Calculated properties

Task: estimate the r2SCAN shifted to the HSE06 gap result for Bi₃I₂KO₄ (space group #38).
Answer: energy at which direct absorption first reaches 10 per micrometre 3.70 eV

Task: estimate the r2SCAN+rVV10 shifted to the HSE06 gap result for Cl₁₄HfNa (space group #1).
Answer: energy at which direct absorption first reaches 10 per micrometre 1.51 eV and direct-transition absorption coefficient α(589 nm) 14 per μm

Task: estimate the r2SCAN shifted to the HSE06 gap result for CsO₈PtS₂ (space group #2).
Answer: energy at which direct absorption first reaches 10 per micrometre 2.07 eV and direct-transition absorption coefficient α(589 nm) 17 per μm

Task: estimate the r2SCAN shifted to the HSE06 gap + SOC result for K2Pb2Te2Se (space group C2/m).
Answer: energy at which direct absorption first reaches 10 per micrometre 1.61 eV

Q: What does r2SCAN shifted to the HSE06 gap give for Fr2SbF8 (space group C2/m)?
A: The energy at which direct absorption first reaches 10 per micrometre is 4.77 eV.

Task: estimate the r2SCAN shifted to the HSE06 gap result for Mg₂O₄Pt (space group #74).
Answer: energy at which direct absorption first reaches 10 per micrometre 4.41 eV

Q: What does r2SCAN+rVV10 shifted to the HSE06 gap give for Cl₁₂K₄RhSb (space group #123)?
A: The energy at which direct absorption first reaches 10 per micrometre is 3.40 eV.

Task: estimate the r2SCAN+rVV10 shifted to the HSE06 gap result for TlOsOCl4 (space group C2/m).
Answer: energy at which direct absorption first reaches 10 per micrometre 1.37 eV and direct-transition absorption coefficient α(589 nm) 76 per μm

Task: estimate the r2SCAN+rVV10 shifted to the HSE06 gap result for Ca5AgCl12 (space group C2/m).
Answer: energy at which direct absorption first reaches 10 per micrometre 3.94 eV

Task: estimate the r2SCAN+U shifted to the HSE06 gap result for MoO₁₂P₃TiZn (space group #161).
Answer: energy at which direct absorption first reaches 10 per micrometre 2.05 eV and direct-transition absorption coefficient α(589 nm) 13 per μm

Q: What does r2SCAN+rVV10 shifted to the HSE06 gap give for NpSSe₂ (space group #11)?
A: The energy at which direct absorption first reaches 10 per micrometre is 2.14 eV.

Q: What does r2SCAN shifted to the HSE06 gap + SOC give for BiGeNaS₃ (space group #11)?
A: The energy at which direct absorption first reaches 10 per micrometre is 2.10 eV.

Task: estimate the r2SCAN+rVV10 shifted to the HSE06 gap result for C₁₄H₁₀O₈ (space group #15).
Answer: energy at which direct absorption first reaches 10 per micrometre 3.28 eV

Q: What does r2SCAN+rVV10 shifted to the HSE06 gap give for Ag3SbSe4 (space group Pmn21)?
A: The energy at which direct absorption first reaches 10 per micrometre is 1.66 eV.

Q: What does r2SCAN+rVV10 shifted to the HSE06 gap give for Cl₇Np₂Rb (space group #65)?
A: The energy at which direct absorption first reaches 10 per micrometre is 4.76 eV.

Task: estimate the r2SCAN shifted to the HSE06 gap result for K₄O₄Os (space group #87).
Answer: energy at which direct absorption first reaches 10 per micrometre 3.02 eV

Q: What does r2SCAN+rVV10 shifted to the HSE06 gap give for BrFHg₃ (space group #44)?
A: The energy at which direct absorption first reaches 10 per micrometre is 2.75 eV and the direct-transition absorption coefficient α(589 nm) is 8.0 per μm.

Task: estimate the r2SCAN+rVV10 shifted to the HSE06 gap result for CrLiP₂S₇ (space group #5).
Answer: energy at which direct absorption first reaches 10 per micrometre 3.85 eV

Task: estimate the r2SCAN+rVV10 shifted to the HSE06 gap result for Br₁₀RuY₆ (space group #2).
Answer: energy at which direct absorption first reaches 10 per micrometre 2.16 eV

Task: estimate the r2SCAN+rVV10 shifted to the HSE06 gap result for CsInBiH (space group P3m1).
Answer: energy at which direct absorption first reaches 10 per micrometre 1.37 eV

Q: What does r2SCAN shifted to the HSE06 gap give for tetragonal AsFeLaO?
A: The energy at which direct absorption first reaches 10 per micrometre is 2.06 eV, the direct-transition absorption coefficient α(589 nm) is 14 per μm and the theoretical maximum power conversion efficiency of a 0.5 μm thick solar cell from direct absorption is 33.1 %.

Task: estimate the r2SCAN+rVV10 shifted to the HSE06 gap result for C₁₂H₁₃NO₃ (space group #4).
Answer: energy at which direct absorption first reaches 10 per micrometre 5.65 eV

Q: What does r2SCAN+rVV10 shifted to the HSE06 gap give for Gd₇I₁₂Ru (space group #148)?
A: The energy at which direct absorption first reaches 10 per micrometre is 0.91 eV.

Q: What does r2SCAN+rVV10 shifted to the HSE06 gap give for Br₆CsLiRe (space group #163)?
A: The energy at which direct absorption first reaches 10 per micrometre is 3.74 eV.